Relaxed structures from a DFT study of the etch step *RuCl + *Cl → RuCl2(g) (the Ru is an adatom, and takes Cl from the terrace) on RuAl(110) with 4.0 Cl per nm² on its terrace

They can include metastable forms and reference structures, such as a clean host or a free molecule. Learned potentials proposed many of the starting structures, and made any amorphous part.

A slab (Al32Cl5Ru33), relaxed in r2SCAN+rVV10 with the first 32 atoms held:
70
Lattice="11.9071 0 0 -5.9535 8.4196 0 0 0 22.5" pbc="T T F"
Al 1.488 0 6
Al 4.465 0 6
Al 7.442 0 6
Al 10.419 0 6
Ru 0 2.105 6
Ru 2.977 2.105 6
Ru 5.954 2.105 6
Ru 8.93 2.105 6
Al -1.488 4.21 6
Al 1.488 4.21 6
Al 4.465 4.21 6
Al 7.442 4.21 6
Ru -2.977 6.315 6
Ru 0 6.315 6
Ru 2.977 6.315 6
Ru 5.954 6.315 6
Ru 0 0 8.105
Ru 2.977 0 8.105
Ru 5.954 0 8.105
Ru 8.93 0 8.105
Al -1.488 2.105 8.105
Al 1.488 2.105 8.105
Al 4.465 2.105 8.105
Al 7.442 2.105 8.105
Ru -2.977 4.21 8.105
Ru 0 4.21 8.105
Ru 2.977 4.21 8.105
Ru 5.954 4.21 8.105
Al -4.465 6.315 8.105
Al -1.488 6.315 8.105
Al 1.488 6.315 8.105
Al 4.465 6.315 8.105
Al 1.423 4.216 10.119
Al 4.465 4.196 10.134
Al 7.507 4.216 10.119
Ru -0.007 2.089 10.203
Ru 8.937 2.089 10.203
Al -1.488 4.227 10.214
Ru -2.981 6.329 10.185
Ru 0.004 6.329 10.185
Ru 2.994 6.3 10.227
Ru 5.936 6.3 10.227
Al -4.487 8.41 10.211
Al -1.488 8.414 10.21
Al 1.51 8.41 10.212
Al 4.465 8.41 10.232
Ru 2.975 2.117 10.25
Ru 5.956 2.118 10.25
Al 10.419 2.066 12.231
Ru 2.926 4.178 12.233
Ru 6.005 4.178 12.233
Al 1.493 6.255 12.243
Al 7.438 6.255 12.243
Al -1.488 6.415 12.243
Al 1.424 2.179 12.259
Al 7.507 2.179 12.259
Ru -2.945 4.267 12.328
Ru -0.031 4.267 12.328
Al 4.465 6.24 12.312
Ru -3.069 8.364 12.297
Ru 0.092 8.364 12.297
Al 4.465 1.927 12.37
Ru 2.98 8.399 12.464
Ru 5.95 8.399 12.465
Ru 4.465 3.91 13.949
Cl 1.562 0.886 14.194
Cl 7.368 0.886 14.193
Cl -1.488 3.443 14.175
Cl 4.465 7.569 14.257
Cl 4.467 3.098 16.008

A slab (Al32Cl5Ru33), relaxed in r2SCAN+rVV10 with the first 32 atoms held:
70
Lattice="11.9071 0 0 -5.9535 8.4196 0 0 0 22.5" pbc="T T F"
Al 1.488 0 6
Al 4.465 0 6
Al 7.442 0 6
Al 10.419 0 6
Ru 0 2.105 6
Ru 2.977 2.105 6
Ru 5.954 2.105 6
Ru 8.93 2.105 6
Al -1.488 4.21 6
Al 1.488 4.21 6
Al 4.465 4.21 6
Al 7.442 4.21 6
Ru -2.977 6.315 6
Ru 0 6.315 6
Ru 2.977 6.315 6
Ru 5.954 6.315 6
Ru 0 0 8.105
Ru 2.977 0 8.105
Ru 5.954 0 8.105
Ru 8.93 0 8.105
Al -1.488 2.105 8.105
Al 1.488 2.105 8.105
Al 4.465 2.105 8.105
Al 7.442 2.105 8.105
Ru -2.977 4.21 8.105
Ru 0 4.21 8.105
Ru 2.977 4.21 8.105
Ru 5.954 4.21 8.105
Al -4.465 6.315 8.105
Al -1.488 6.315 8.105
Al 1.488 6.315 8.105
Al 4.465 6.315 8.105
Al 7.513 4.222 10.053
Al 1.488 0.01 10.204
Al 4.444 0.029 10.193
Al 7.443 0.014 10.201
Ru -0.014 2.104 10.193
Ru 2.964 2.137 10.222
Ru 8.926 2.103 10.184
Al -1.48 4.216 10.222
Al 1.432 4.209 10.164
Al 4.437 4.209 10.189
Ru -2.979 6.324 10.199
Ru 0 6.328 10.216
Ru 2.974 6.297 10.237
Al 4.469 8.419 10.18
Ru 5.966 2.146 10.261
Ru 5.954 6.283 10.254
Al -1.501 2.128 12.214
Ru 6.247 4.167 12.24
Al -1.512 6.236 12.235
Ru 5.85 0.034 12.295
Ru 11.824 0.002 12.32
Al 7.494 1.917 12.294
Al 1.443 1.983 12.252
Al 4.397 2.168 12.286
Ru 2.75 4.19 12.345
Ru 8.851 4.223 12.328
Al 4.472 6.182 12.341
Al -4.434 6.432 12.315
Al 1.458 6.482 12.298
Ru 3.09 8.416 12.295
Ru 3.031 0.02 12.352
Ru -0.022 4.172 12.473
Ru 4.744 4.054 13.885
Cl -1.657 3.567 14.228
Cl 1.433 5.186 14.247
Cl -1.442 7.554 14.201
Cl 4.444 7.666 14.26
Cl 4.982 3.499 16.024

A slab (Al32Cl5Ru33, net moment 2.7 μB), relaxed in r2SCAN+rVV10 with the first 32 atoms held:
70
Lattice="11.9071 0 0 -5.9535 8.4196 0 0 0 22.5" pbc="T T F"
Al 1.488 0 6
Al 4.465 0 6
Al 7.442 0 6
Al 10.419 0 6
Ru 0 2.105 6
Ru 2.977 2.105 6
Ru 5.954 2.105 6
Ru 8.93 2.105 6
Al -1.488 4.21 6
Al 1.488 4.21 6
Al 4.465 4.21 6
Al 7.442 4.21 6
Ru -2.977 6.315 6
Ru 0 6.315 6
Ru 2.977 6.315 6
Ru 5.954 6.315 6
Ru 0 0 8.105
Ru 2.977 0 8.105
Ru 5.954 0 8.105
Ru 8.93 0 8.105
Al -1.488 2.105 8.105
Al 1.488 2.105 8.105
Al 4.465 2.105 8.105
Al 7.442 2.105 8.105
Ru -2.977 4.21 8.105
Ru 0 4.21 8.105
Ru 2.977 4.21 8.105
Ru 5.954 4.21 8.105
Al -4.465 6.315 8.105
Al -1.488 6.315 8.105
Al 1.488 6.315 8.105
Al 4.465 6.315 8.105
Al 7.51 4.214 10.074
Al 1.488 0.006 10.191
Al 4.453 0.021 10.193
Al 7.437 0.013 10.18
Ru -0.011 2.102 10.198
Ru 2.971 2.131 10.235
Ru 5.959 2.138 10.24
Ru 8.928 2.098 10.185
Al -1.483 4.213 10.225
Al 1.437 4.208 10.162
Al 4.44 4.209 10.179
Ru -2.979 6.325 10.2
Ru 0.001 6.323 10.217
Ru 2.977 6.302 10.241
Ru 5.949 6.288 10.246
Al 4.469 8.416 10.19
Al 10.41 2.113 12.212
Ru 6.178 4.207 12.238
Al -1.505 6.244 12.232
Ru 5.897 0.046 12.315
Ru 8.986 0.017 12.316
Al 1.448 1.992 12.26
Al 7.473 1.994 12.277
Al 4.436 2.155 12.302
Ru 8.861 4.216 12.339
Al -4.431 6.402 12.306
Al 1.458 6.459 12.28
Ru 5.9 8.418 12.343
Ru 3.014 0.017 12.355
Ru 2.8 4.179 12.353
Al 4.468 6.213 12.351
Ru -0.009 4.167 12.468
Ru 4.678 4.067 13.964
Cl -1.637 3.526 14.222
Cl 1.426 5.189 14.236
Cl -1.429 7.574 14.199
Cl 4.42 7.755 14.26
Cl 5.027 3.761 16.144

A slab (Al32Cl5Ru33), relaxed in r2SCAN+rVV10 with the first 32 atoms held:
70
Lattice="11.9071 0 0 -5.9535 8.4196 0 0 0 22.5" pbc="T T F"
Al 1.488 0 6
Al 4.465 0 6
Al 7.442 0 6
Al 10.419 0 6
Ru 0 2.105 6
Ru 2.977 2.105 6
Ru 5.954 2.105 6
Ru 8.93 2.105 6
Al -1.488 4.21 6
Al 1.488 4.21 6
Al 4.465 4.21 6
Al 7.442 4.21 6
Ru -2.977 6.315 6
Ru 0 6.315 6
Ru 2.977 6.315 6
Ru 5.954 6.315 6
Ru 0 0 8.105
Ru 2.977 0 8.105
Ru 5.954 0 8.105
Ru 8.93 0 8.105
Al -1.488 2.105 8.105
Al 1.488 2.105 8.105
Al 4.465 2.105 8.105
Al 7.442 2.105 8.105
Ru -2.977 4.21 8.105
Ru 0 4.21 8.105
Ru 2.977 4.21 8.105
Ru 5.954 4.21 8.105
Al -4.465 6.315 8.105
Al -1.488 6.315 8.105
Al 1.488 6.315 8.105
Al 4.465 6.315 8.105
Al 1.457 0 10.162
Al 4.468 0.021 10.198
Ru -0.011 2.116 10.177
Ru 2.961 2.102 10.223
Ru 5.988 2.113 10.158
Ru 8.933 2.095 10.197
Al -1.523 4.206 10.186
Al 1.51 4.2 10.229
Al 4.462 4.214 10.224
Al 7.476 4.231 10.205
Ru -2.957 6.326 10.202
Ru -0.007 6.311 10.204
Ru 2.966 6.306 10.209
Ru 5.958 6.309 10.193
Al 1.498 8.408 10.217
Al 4.454 8.398 10.218
Al 7.494 2.082 12.21
Al 10.389 2.122 12.208
Al 4.653 2.188 12.162
Ru -0.131 4.247 12.233
Al 1.514 6.201 12.249
Al 4.458 6.212 12.245
Al -4.439 6.402 12.246
Ru 5.997 0.031 12.317
Ru 2.865 0.153 12.346
Al 1.325 2.186 12.283
Ru 6.081 4.288 12.278
Al -1.565 6.512 12.278
Ru 5.915 8.376 12.308
Ru 2.959 4.132 12.455
Ru -2.953 4.248 12.467
Ru 2.969 8.382 12.458
Ru 3.202 1.834 13.956
Cl 10.467 0.836 14.198
Cl 7.422 3.323 14.211
Cl -1.379 5.164 14.201
Cl 1.352 7.516 14.193
Cl 2.548 3.923 14.855

A slab (Al32Cl5Ru33, net moment 1.8 μB), relaxed in r2SCAN+rVV10 with the first 32 atoms held:
70
Lattice="11.9071 0 0 -5.9535 8.4196 0 0 0 22.5" pbc="T T F"
Al 1.488 0 6
Al 4.465 0 6
Al 7.442 0 6
Al 10.419 0 6
Ru 0 2.105 6
Ru 2.977 2.105 6
Ru 5.954 2.105 6
Ru 8.93 2.105 6
Al -1.488 4.21 6
Al 1.488 4.21 6
Al 4.465 4.21 6
Al 7.442 4.21 6
Ru -2.977 6.315 6
Ru 0 6.315 6
Ru 2.977 6.315 6
Ru 5.954 6.315 6
Ru 0 0 8.105
Ru 2.977 0 8.105
Ru 5.954 0 8.105
Ru 8.93 0 8.105
Al -1.488 2.105 8.105
Al 1.488 2.105 8.105
Al 4.465 2.105 8.105
Al 7.442 2.105 8.105
Ru -2.977 4.21 8.105
Ru 0 4.21 8.105
Ru 2.977 4.21 8.105
Ru 5.954 4.21 8.105
Al -4.465 6.315 8.105
Al -1.488 6.315 8.105
Al 1.488 6.315 8.105
Al 4.465 6.315 8.105
Al 1.467 0.003 10.181
Al 4.481 0.009 10.166
Ru -0.022 2.111 10.173
Ru 2.978 2.104 10.217
Ru 5.972 2.11 10.175
Ru 8.924 2.094 10.201
Al -1.522 4.206 10.206
Al 1.512 4.19 10.221
Al 4.457 4.209 10.23
Al 7.469 4.226 10.202
Ru -2.962 6.319 10.201
Ru 0 6.3 10.195
Ru 2.965 6.307 10.212
Ru 5.96 6.31 10.193
Al 1.493 8.408 10.218
Al 4.454 8.399 10.212
Al 1.329 2.137 12.22
Al 7.472 2.07 12.219
Al 10.373 2.132 12.209
Al 4.622 2.165 12.228
Al 1.513 6.196 12.246
Al 4.467 6.225 12.241
Al -1.53 6.435 12.244
Ru 5.959 0.014 12.327
Ru 2.994 0.154 12.317
Ru -0.098 4.225 12.264
Ru 6.08 4.287 12.273
Al -4.434 6.438 12.25
Ru 5.894 8.372 12.338
Ru 2.976 8.383 12.443
Ru 2.978 4.128 12.46
Ru -2.974 4.257 12.476
Ru 2.964 2.025 14.019
Cl 10.442 0.876 14.213
Cl 7.404 3.317 14.217
Cl -1.357 5.102 14.206
Cl 1.36 7.531 14.177
Cl 2.984 4.284 14.914

A slab (Al32Cl5Ru33, net moment 4.8 μB), relaxed in r2SCAN+rVV10 with the first 32 atoms held:
70
Lattice="11.9071 0 0 -5.9535 8.4196 0 0 0 22.5" pbc="T T F"
Al 1.488 0 6
Al 4.465 0 6
Al 7.442 0 6
Al 10.419 0 6
Ru 0 2.105 6
Ru 2.977 2.105 6
Ru 5.954 2.105 6
Ru 8.93 2.105 6
Al -1.488 4.21 6
Al 1.488 4.21 6
Al 4.465 4.21 6
Al 7.442 4.21 6
Ru -2.977 6.315 6
Ru 0 6.315 6
Ru 2.977 6.315 6
Ru 5.954 6.315 6
Ru 0 0 8.105
Ru 2.977 0 8.105
Ru 5.954 0 8.105
Ru 8.93 0 8.105
Al -1.488 2.105 8.105
Al 1.488 2.105 8.105
Al 4.465 2.105 8.105
Al 7.442 2.105 8.105
Ru -2.977 4.21 8.105
Ru 0 4.21 8.105
Ru 2.977 4.21 8.105
Ru 5.954 4.21 8.105
Al -4.465 6.315 8.105
Al -1.488 6.315 8.105
Al 1.488 6.315 8.105
Al 4.465 6.315 8.105
Al 1.422 4.216 10.119
Al 4.465 4.201 10.135
Al 7.508 4.216 10.119
Ru -0.005 2.087 10.203
Ru 8.935 2.087 10.203
Al -1.489 4.224 10.216
Ru -2.98 6.33 10.187
Ru 0.003 6.33 10.187
Ru 2.992 6.303 10.231
Ru 5.939 6.303 10.231
Al -4.48 8.412 10.21
Al -1.488 8.416 10.193
Al 1.503 8.412 10.21
Al 4.465 8.41 10.231
Ru 2.976 2.119 10.252
Ru 5.954 2.119 10.252
Al 10.419 2.065 12.226
Ru 2.919 4.183 12.235
Ru 6.012 4.184 12.235
Al 1.482 6.259 12.244
Al 7.448 6.26 12.244
Al -1.489 6.386 12.243
Al 1.43 2.173 12.258
Al 7.5 2.173 12.258
Ru -2.95 4.259 12.332
Ru -0.028 4.26 12.332
Al 4.465 6.246 12.311
Ru -3.036 8.36 12.318
Ru 0.058 8.359 12.319
Al 4.465 1.949 12.365
Ru 2.969 8.4 12.45
Ru 5.962 8.401 12.451
Ru 4.466 3.929 13.948
Cl 1.573 0.892 14.199
Cl 7.357 0.891 14.199
Cl -1.489 3.43 14.175
Cl 4.465 7.566 14.253
Cl 4.459 3.124 16.01

A slab (Al32Cl3Ru32, net moment 0.6 μB), relaxed in r2SCAN+rVV10 with the first 32 atoms held:
67
Lattice="11.9071 0 0 -5.9535 8.4196 0 0 0 22.5" pbc="T T F"
Al 1.488 0 6
Al 4.465 0 6
Al 7.442 0 6
Al 10.419 0 6
Ru 0 2.105 6
Ru 2.977 2.105 6
Ru 5.954 2.105 6
Ru 8.93 2.105 6
Al -1.488 4.21 6
Al 1.488 4.21 6
Al 4.465 4.21 6
Al 7.442 4.21 6
Ru -2.977 6.315 6
Ru 0 6.315 6
Ru 2.977 6.315 6
Ru 5.954 6.315 6
Ru 0 0 8.105
Ru 2.977 0 8.105
Ru 5.954 0 8.105
Ru 8.93 0 8.105
Al -1.488 2.105 8.105
Al 1.488 2.105 8.105
Al 4.465 2.105 8.105
Al 7.442 2.105 8.105
Ru -2.977 4.21 8.105
Ru 0 4.21 8.105
Ru 2.977 4.21 8.105
Ru 5.954 4.21 8.105
Al -4.465 6.315 8.105
Al -1.488 6.315 8.105
Al 1.488 6.315 8.105
Al 4.465 6.315 8.105
Al 4.465 0.002 10.192
Ru 0.001 2.098 10.217
Ru 2.972 2.103 10.207
Ru 5.958 2.102 10.207
Ru 8.929 2.097 10.216
Al -1.489 4.216 10.215
Al 1.477 4.211 10.186
Al 4.465 4.202 10.161
Al 7.454 4.212 10.186
Ru -2.978 6.319 10.188
Ru 0.001 6.319 10.188
Ru 2.98 6.313 10.188
Ru 5.95 6.313 10.187
Al -4.462 8.412 10.206
Al 1.485 8.412 10.206
Al 4.465 8.408 10.184
Al 1.467 6.251 12.24
Al 7.463 6.251 12.239
Al -1.489 6.391 12.237
Al 10.418 1.974 12.262
Al 4.465 2.089 12.279
Al 1.491 2.215 12.286
Al 7.439 2.215 12.286
Ru 3.02 4.238 12.266
Ru 5.911 4.237 12.267
Ru -2.941 4.252 12.342
Ru -0.036 4.253 12.342
Al 4.465 6.346 12.269
Ru -3.004 8.399 12.349
Ru 0.027 8.399 12.35
Ru 2.947 8.352 12.333
Ru 5.983 8.353 12.333
Cl 1.426 0.791 14.201
Cl 7.504 0.789 14.2
Cl -1.489 3.375 14.162

A slab (Al32Cl3Ru32, net moment 5.8 μB), relaxed in r2SCAN+rVV10 with the first 32 atoms held:
67
Lattice="11.9071 0 0 -5.9535 8.4196 0 0 0 22.5" pbc="T T F"
Al 1.488 0 6
Al 4.465 0 6
Al 7.442 0 6
Al 10.419 0 6
Ru 0 2.105 6
Ru 2.977 2.105 6
Ru 5.954 2.105 6
Ru 8.93 2.105 6
Al -1.488 4.21 6
Al 1.488 4.21 6
Al 4.465 4.21 6
Al 7.442 4.21 6
Ru -2.977 6.315 6
Ru 0 6.315 6
Ru 2.977 6.315 6
Ru 5.954 6.315 6
Ru 0 0 8.105
Ru 2.977 0 8.105
Ru 5.954 0 8.105
Ru 8.93 0 8.105
Al -1.488 2.105 8.105
Al 1.488 2.105 8.105
Al 4.465 2.105 8.105
Al 7.442 2.105 8.105
Ru -2.977 4.21 8.105
Ru 0 4.21 8.105
Ru 2.977 4.21 8.105
Ru 5.954 4.21 8.105
Al -4.465 6.315 8.105
Al -1.488 6.315 8.105
Al 1.488 6.315 8.105
Al 4.465 6.315 8.105
Al 1.5 0.002 10.185
Al 4.465 0.006 10.214
Al 7.43 0.002 10.185
Ru -0.004 2.104 10.186
Ru 2.975 2.109 10.187
Ru 5.955 2.109 10.187
Ru 8.934 2.104 10.187
Al -1.488 4.199 10.184
Al 1.492 4.202 10.206
Al 4.465 4.212 10.193
Al 7.439 4.202 10.207
Ru -2.978 6.308 10.216
Ru 0.001 6.308 10.216
Ru 2.972 6.312 10.206
Ru 5.958 6.312 10.206
Al 4.465 8.412 10.161
Al 1.51 2.043 12.239
Al 7.421 2.043 12.239
Al 4.465 2.18 12.236
Ru 3.013 0.043 12.341
Ru 5.917 0.043 12.341
Ru 8.971 0.028 12.266
Ru 11.866 0.029 12.266
Al -1.488 2.134 12.27
Ru 0.028 4.141 12.333
Ru 8.902 4.141 12.333
Ru 2.952 4.19 12.349
Ru 5.979 4.19 12.349
Al -1.488 6.182 12.261
Al 4.465 6.301 12.279
Al -4.468 6.425 12.285
Al 1.491 6.426 12.285
Cl 1.424 5.003 14.198
Cl 7.505 5.002 14.198
Cl -1.488 7.584 14.16

A slab (Al32Cl3Ru32, net moment 3.6 μB), relaxed in r2SCAN+rVV10 with the first 32 atoms held:
67
Lattice="11.9071 0 0 -5.9535 8.4196 0 0 0 22.5" pbc="T T F"
Al 1.488 0 6
Al 4.465 0 6
Al 7.442 0 6
Al 10.419 0 6
Ru 0 2.105 6
Ru 2.977 2.105 6
Ru 5.954 2.105 6
Ru 8.93 2.105 6
Al -1.488 4.21 6
Al 1.488 4.21 6
Al 4.465 4.21 6
Al 7.442 4.21 6
Ru -2.977 6.315 6
Ru 0 6.315 6
Ru 2.977 6.315 6
Ru 5.954 6.315 6
Ru 0 0 8.105
Ru 2.977 0 8.105
Ru 5.954 0 8.105
Ru 8.93 0 8.105
Al -1.488 2.105 8.105
Al 1.488 2.105 8.105
Al 4.465 2.105 8.105
Al 7.442 2.105 8.105
Ru -2.977 4.21 8.105
Ru 0 4.21 8.105
Ru 2.977 4.21 8.105
Ru 5.954 4.21 8.105
Al -4.465 6.315 8.105
Al -1.488 6.315 8.105
Al 1.488 6.315 8.105
Al 4.465 6.315 8.105
Al 1.481 0.013 10.202
Al 10.414 0.004 10.19
Ru -0.006 2.103 10.198
Ru 2.988 2.097 10.204
Ru 5.956 2.106 10.211
Ru 8.923 2.106 10.202
Al -1.482 4.211 10.165
Al 1.499 4.21 10.19
Al 4.458 4.222 10.207
Al 7.435 4.216 10.176
Ru -2.98 6.322 10.196
Ru -0.007 6.318 10.193
Ru 2.976 6.321 10.193
Ru 5.967 6.322 10.2
Al -1.483 8.416 10.18
Al 1.488 8.414 10.21
Al 4.46 6.388 12.241
Ru 0.023 0.048 12.346
Al 4.453 1.993 12.281
Al 10.416 2.089 12.29
Al 1.498 2.172 12.254
Al 7.442 2.197 12.275
Ru -2.951 4.227 12.256
Ru -0.03 4.207 12.275
Ru 3.024 4.238 12.349
Ru 5.919 4.24 12.316
Al 1.501 6.242 12.254
Al 7.419 6.242 12.294
Al -1.479 6.321 12.278
Ru -3.012 8.41 12.328
Ru 0.008 8.359 12.335
Ru 2.945 8.395 12.347
Cl 7.373 0.785 14.19
Cl 4.535 3.434 14.2
Cl -4.465 7.731 14.245

A slab (Al32Cl3Ru32, net moment 5.8 μB), relaxed in r2SCAN+rVV10 with the first 32 atoms held:
67
Lattice="11.9071 0 0 -5.9535 8.4196 0 0 0 22.5" pbc="T T F"
Al 1.488 0 6
Al 4.465 0 6
Al 7.442 0 6
Al 10.419 0 6
Ru 0 2.105 6
Ru 2.977 2.105 6
Ru 5.954 2.105 6
Ru 8.93 2.105 6
Al -1.488 4.21 6
Al 1.488 4.21 6
Al 4.465 4.21 6
Al 7.442 4.21 6
Ru -2.977 6.315 6
Ru 0 6.315 6
Ru 2.977 6.315 6
Ru 5.954 6.315 6
Ru 0 0 8.105
Ru 2.977 0 8.105
Ru 5.954 0 8.105
Ru 8.93 0 8.105
Al -1.488 2.105 8.105
Al 1.488 2.105 8.105
Al 4.465 2.105 8.105
Al 7.442 2.105 8.105
Ru -2.977 4.21 8.105
Ru 0 4.21 8.105
Ru 2.977 4.21 8.105
Ru 5.954 4.21 8.105
Al -4.465 6.315 8.105
Al -1.488 6.315 8.105
Al 1.488 6.315 8.105
Al 4.465 6.315 8.105
Al 1.484 -0.001 10.163
Al 10.407 -0.001 10.189
Ru 0.007 2.106 10.2
Ru 2.984 2.105 10.202
Ru 5.95 2.104 10.212
Ru 8.919 2.112 10.205
Al -1.481 4.196 10.2
Al 1.493 4.207 10.191
Al 4.466 4.217 10.208
Al 7.437 4.212 10.181
Ru -2.973 6.306 10.196
Ru -0.014 6.308 10.2
Ru 2.977 6.308 10.193
Ru 5.961 6.313 10.194
Al -1.482 8.413 10.177
Al 1.495 8.407 10.208
Al 1.492 6.239 12.24
Ru 0.035 0.003 12.273
Al 4.464 2.011 12.277
Al 10.408 2.034 12.255
Al 1.493 2.127 12.289
Al 7.453 2.22 12.281
Ru -2.936 4.217 12.324
Ru -0.027 4.161 12.345
Ru 3.012 4.236 12.344
Ru 5.94 4.272 12.334
Al 7.436 6.303 12.278
Al -1.466 6.39 12.295
Al 4.452 6.391 12.255
Ru -3.007 8.402 12.256
Ru 0.035 8.39 12.316
Ru 2.926 8.39 12.348
Cl 7.37 0.782 14.198
Cl 4.534 3.419 14.192
Cl -1.492 4.908 14.245

A slab (Al32Cl5Ru33, net moment 7.9 μB), relaxed in r2SCAN+rVV10 with the first 32 atoms held:
70
Lattice="11.9071 0 0 -5.9535 8.4196 0 0 0 22.5" pbc="T T F"
Al 1.488 0 6
Al 4.465 0 6
Al 7.442 0 6
Al 10.419 0 6
Ru 0 2.105 6
Ru 2.977 2.105 6
Ru 5.954 2.105 6
Ru 8.93 2.105 6
Al -1.488 4.21 6
Al 1.488 4.21 6
Al 4.465 4.21 6
Al 7.442 4.21 6
Ru -2.977 6.315 6
Ru 0 6.315 6
Ru 2.977 6.315 6
Ru 5.954 6.315 6
Ru 0 0 8.105
Ru 2.977 0 8.105
Ru 5.954 0 8.105
Ru 8.93 0 8.105
Al -1.488 2.105 8.105
Al 1.488 2.105 8.105
Al 4.465 2.105 8.105
Al 7.442 2.105 8.105
Ru -2.977 4.21 8.105
Ru 0 4.21 8.105
Ru 2.977 4.21 8.105
Ru 5.954 4.21 8.105
Al -4.465 6.315 8.105
Al -1.488 6.315 8.105
Al 1.488 6.315 8.105
Al 4.465 6.315 8.105
Al 1.489 0.017 10.217
Al 10.428 0.02 10.2
Ru 0.001 2.122 10.188
Ru 2.977 2.105 10.195
Ru 5.953 2.087 10.188
Ru 8.93 2.105 10.177
Al -1.501 4.211 10.2
Al 1.508 4.212 10.21
Al 4.465 4.193 10.217
Al 7.432 4.19 10.2
Ru -3.002 6.309 10.187
Ru 0 6.315 10.219
Ru 3.002 6.32 10.187
Ru 5.954 6.315 10.211
Al -1.509 8.417 10.209
Al 1.502 8.419 10.2
Al 7.452 1.997 12.215
Al 1.431 2.115 12.212
Al 4.523 2.094 12.212
Al -1.499 2.213 12.215
Al -1.6 6.292 12.227
Al 1.601 6.337 12.227
Ru 9.006 0.044 12.327
Ru 11.832 0.06 12.346
Ru 6.028 4.15 12.348
Ru 8.854 4.166 12.326
Ru -0.009 4.26 12.284
Al 4.474 6.198 12.254
Al -4.474 6.432 12.254
Ru 0.01 8.369 12.283
Ru 2.983 0.031 12.408
Ru 2.972 4.179 12.408
Cl -0.001 6.31 14.067
Ru 2.977 2.107 14.158
Cl 7.406 5.091 14.191
Cl 4.502 7.539 14.19
Cl 2.98 4.349 14.826
Cl -2.977 8.284 14.825

A slab (Al32Cl5Ru33, net moment 7.3 μB), relaxed in r2SCAN+rVV10 with the first 32 atoms held:
70
Lattice="11.9071 0 0 -5.9535 8.4196 0 0 0 22.5" pbc="T T F"
Al 1.488 0 6
Al 4.465 0 6
Al 7.442 0 6
Al 10.419 0 6
Ru 0 2.105 6
Ru 2.977 2.105 6
Ru 5.954 2.105 6
Ru 8.93 2.105 6
Al -1.488 4.21 6
Al 1.488 4.21 6
Al 4.465 4.21 6
Al 7.442 4.21 6
Ru -2.977 6.315 6
Ru 0 6.315 6
Ru 2.977 6.315 6
Ru 5.954 6.315 6
Ru 0 0 8.105
Ru 2.977 0 8.105
Ru 5.954 0 8.105
Ru 8.93 0 8.105
Al -1.488 2.105 8.105
Al 1.488 2.105 8.105
Al 4.465 2.105 8.105
Al 7.442 2.105 8.105
Ru -2.977 4.21 8.105
Ru 0 4.21 8.105
Ru 2.977 4.21 8.105
Ru 5.954 4.21 8.105
Al -4.465 6.315 8.105
Al -1.488 6.315 8.105
Al 1.488 6.315 8.105
Al 4.465 6.315 8.105
Al 1.501 0.005 10.194
Al 4.457 0.017 10.211
Al 7.438 0.003 10.207
Ru -0.003 2.108 10.185
Ru 2.971 2.108 10.202
Ru 5.959 2.115 10.185
Ru 8.925 2.101 10.186
Al -1.513 4.202 10.208
Al 1.505 4.2 10.227
Al 4.45 4.216 10.217
Al 7.472 4.225 10.216
Ru -2.961 6.32 10.205
Ru 0.001 6.315 10.198
Ru 2.971 6.322 10.207
Ru 5.953 6.314 10.185
Al 4.461 8.418 10.169
Al 10.381 2.038 12.227
Al 4.525 2.113 12.212
Al 7.473 2.089 12.212
Al -4.444 6.357 12.228
Ru 6.006 0.015 12.326
Al 1.417 2.128 12.252
Ru -0.102 4.176 12.27
Ru 6.027 4.262 12.278
Al 1.488 6.18 12.252
Al 4.479 6.273 12.268
Al -1.509 6.403 12.252
Ru 2.973 8.402 12.341
Ru 5.908 8.392 12.257
Ru 2.962 0.037 12.406
Ru 3.004 4.171 12.434
Ru 8.942 4.188 12.496
Ru 3.011 2.085 14.177
Cl 7.323 3.389 14.229
Cl -1.352 5.091 14.206
Cl 1.467 7.599 14.176
Cl 2.982 4.323 14.849
Cl -2.942 8.266 14.83

A slab (Al32Cl5Ru33, net moment 7.2 μB), relaxed in r2SCAN+rVV10 with the first 32 atoms held:
70
Lattice="11.9071 0 0 -5.9535 8.4196 0 0 0 22.5" pbc="T T F"
Al 1.488 0 6
Al 4.465 0 6
Al 7.442 0 6
Al 10.419 0 6
Ru 0 2.105 6
Ru 2.977 2.105 6
Ru 5.954 2.105 6
Ru 8.93 2.105 6
Al -1.488 4.21 6
Al 1.488 4.21 6
Al 4.465 4.21 6
Al 7.442 4.21 6
Ru -2.977 6.315 6
Ru 0 6.315 6
Ru 2.977 6.315 6
Ru 5.954 6.315 6
Ru 0 0 8.105
Ru 2.977 0 8.105
Ru 5.954 0 8.105
Ru 8.93 0 8.105
Al -1.488 2.105 8.105
Al 1.488 2.105 8.105
Al 4.465 2.105 8.105
Al 7.442 2.105 8.105
Ru -2.977 4.21 8.105
Ru 0 4.21 8.105
Ru 2.977 4.21 8.105
Ru 5.954 4.21 8.105
Al -4.465 6.315 8.105
Al -1.488 6.315 8.105
Al 1.488 6.315 8.105
Al 4.465 6.315 8.105
Al 1.493 0.007 10.222
Al 4.448 0.011 10.186
Ru -0.011 2.11 10.194
Ru 2.98 2.108 10.206
Ru 5.959 2.108 10.191
Ru 8.918 2.098 10.203
Al -1.513 4.203 10.221
Al 1.506 4.203 10.209
Al 4.455 4.209 10.234
Al 7.467 4.221 10.199
Ru -2.961 6.316 10.199
Ru -0.006 6.303 10.181
Ru 2.971 6.307 10.194
Ru 5.961 6.312 10.178
Al 1.491 8.404 10.181
Al 4.468 8.402 10.201
Al -1.514 2.147 12.22
Al 1.42 2.113 12.231
Al 4.509 2.17 12.249
Al 4.5 6.21 12.227
Al 1.486 6.334 12.245
Al -4.453 6.399 12.213
Al -1.52 6.368 12.244
Ru -0.009 8.396 12.246
Al 7.464 1.989 12.26
Ru -0.05 4.227 12.297
Ru 6.079 4.247 12.27
Ru 3.006 8.35 12.317
Ru 5.873 8.371 12.337
Ru 3.011 0.049 12.418
Ru 2.927 4.221 12.452
Ru 8.905 4.232 12.482
Cl 10.34 0.822 14.199
Ru 2.939 2.105 14.184
Cl 7.374 3.283 14.221
Cl -1.399 5.004 14.222
Cl -2.976 8.289 14.839
Cl 2.948 4.325 14.875
